{"compound": "Al2GaP3", "space_group": "No. 9", "method": "PET-OMAD-S (machine-learned potential)", "arithmetic mean of the Voigt and Reuss shear moduli [GPa]": 43.24, "isotropic Young's modulus in the Voigt–Reuss–Hill (VRH) scheme [GPa]": 110.2, "Hill-averaged Poisson ratio": 0.274, "Vickers hardness (empirical model) [GPa]": 6.529, "polycrystalline longitudinal sound velocity [km s⁻¹]": 6.868, "polycrystalline transverse sound velocity [km s⁻¹]": 3.831}
{"compound": "Cu3PtCo3", "space_group": "No. 160", "method": "MACE-MPA-0 (machine-learned potential)", "arithmetic mean of the Voigt and Reuss shear moduli [GPa]": 72.30, "isotropic Young's modulus in the Voigt–Reuss–Hill (VRH) scheme [GPa]": 189.3, "C11 [GPa]": 307.1, "C12 [GPa]": 128.1, "C13 [GPa]": 86.47, "C33 [GPa]": 279.8}
{"compound": "Sn4Ge10SiC", "space_group": "No. 1", "method": "GFN1-xTB (tight binding)", "arithmetic mean of the Voigt and Reuss shear moduli [GPa]": 25.41, "isotropic Young's modulus in the Voigt–Reuss–Hill (VRH) scheme [GPa]": 64.88, "highest zone-center phonon frequency of the computed cell [cm-1]": 564.7, "mixing enthalpy with respect to Cm Sn2Ge5Si and Cm Sn2Ge5C [meV per atom]": 9.779, "Hill-averaged Poisson ratio": 0.277, "Vickers hardness (empirical model) [GPa]": 3.836}
{"compound": "Co2ZrY", "space_group": "No. 123", "method": "PET-OMat-S (machine-learned potential)", "arithmetic mean of the Voigt and Reuss shear moduli [GPa]": 45.34, "isotropic Young's modulus in the Voigt–Reuss–Hill (VRH) scheme [GPa]": 118.9, "C11 [GPa]": 183.1, "C12 [GPa]": 63.48, "C13 [GPa]": 65.91, "C33 [GPa]": 188.8}